Q: What does r2SCAN (VASP) give for substitutional Zr solute on the B site at a coherent (111) twin boundary in cubic BAs [F-43m, cubic] (rotation-type twin, net charge +1, vs. the equivalent bulk site on whichever side of the polar fault is lower in energy) (remark: not checked against measurements; uncertain by about 0.005 eV from the potential step across the fault)?
A: The relative defect energy ΔE at a hexagonal (h) site 1.1 Å from the fault mid-plane towards the anion-polar face is 0.195 eV, the site energy at 1.7 Å from the fault center toward the cation face (cubic stacking) is -0.095 eV, the E_site (cubic stacking, 3.8 Å from the fault midplane toward the anion face) is 0.088 eV, the site energy at 4.5 Å from the fault center toward the cation face (cubic stacking) is 0.048 eV and the E_site (cubic stacking, 6.6 Å from the fault midplane toward the anion face) is 0.005 eV.

Q: What does r2SCAN (VASP) give for Al solute atom at an Cd lattice site near the I2 SF on (0001) of hexagonal CdSe [P6_3mc, hexagonal] (q = +1, with respect to the same defect in the bulk on the polar fault's low-energy side) (remark: not checked against measurements; uncertain by about 0.01 eV from the potential step across the fault)?
A: The site energy at 0.4 Å from the fault center toward the cation face (cubic stacking) is 0.023 eV, the E_site (cubic stacking, 3.1 Å from the fault midplane toward the anion face) is -0.004 eV, the E_site at d = 4.0 Å from the fault center (cation-face side, hexagonal layer) is 0.051 eV and the E_site at d = 11.1 Å from the fault center (cation-face side, hexagonal layer) is 0.052 eV.

Task: estimate the PBEsol result for the In impurity on the (111) surface of cubic Co [Fm-3m, cubic] (unreconstructed vicinal (332) surface, close-packed B-type steps (triangular microfacet), terrace width 11.3 Å, one In per 7.3 Å of step length, relative to In substituting for a surface Co atom at the terrace center) (remark: not checked against measurements).
Answer: E_site (solute replacing Co at the step edge) -0.34 eV, relative energy of the solute on a first-layer Co lattice site at the base of the step 1.44 eV, E_site (solute adatom attached to the step, μ_Co = E_bulk per atom) -0.13 eV and terrace adatom site energy E_site (bulk reference for the extra host Co atom) 0.38 eV